DFT results

PBE0-D3(BJ) gives the gas-phase reaction SiH(OMe)3 → Si(OMe)3 + H a Si-H distance to the leaving ligand in the reactant of 1.477 Å, a total Wiberg-Mayer bond order to the leaving ligand of 0.85, a relaxed force constant of the bond that breaks of 290 N/m, a Bader charge on the leaving ligand in the reactant of -0.69 e and an electronic dissociation energy to unrelaxed fragments of 407 kJ/mol.
PBE0-D3(BJ) predicts that the gas-phase reaction SiH2(NEt2)2 → SiH(NEt2)2 + H has a Si-H distance to the leaving ligand in the reactant of 1.491 Å, a total Wiberg-Mayer bond order to the leaving ligand of 0.89, a relaxed force constant of the bond that breaks of 270 N/m, a Bader charge on the leaving ligand in the reactant of -0.69 e and an electronic dissociation energy to unrelaxed fragments of 389 kJ/mol.
PBE0-D3(BJ) predicts that the gas-phase reaction SiH3(NEt2) → SiH2(NEt2) + H has a Si-H distance to the leaving ligand in the reactant of 1.497 Å, a total Wiberg-Mayer bond order to the leaving ligand of 0.89, a relaxed force constant of the bond that breaks of 264 N/m, a Bader charge on the leaving ligand in the reactant of -0.69 e and an electronic dissociation energy to unrelaxed fragments of 369 kJ/mol.
PBE0-D3(BJ) gives the gas-phase reaction SiH → Si + H a Si-H distance to the leaving ligand in the reactant of 1.531 Å, a total Wiberg-Mayer bond order to the leaving ligand of 0.99, a relaxed force constant of the bond that breaks of 234 N/m, a Bader charge on the leaving ligand in the reactant of -0.71 e and an electronic dissociation energy to unrelaxed fragments of 299 kJ/mol.